According to r2SCAN+rVV10, the band of the antisymmetric N-H stretch of weakly hydrogen-bonded NH2 bonded to Si (5 modes per cell) at the reacting site before the step Mo(CO)6 → Mo(CO)5* + CO on β-Si$_3$N$_4$(0001) (NH$_2$: 6.0 nm⁻², NH: 6.0 nm⁻²) (cell area 1.5 nm²) (remark: such values missed their lab check in r2SCAN+rVV10; rough for a hydrogen-bonded group) has an anharmonic wavenumber (Morse estimate) of 3441 cm-1.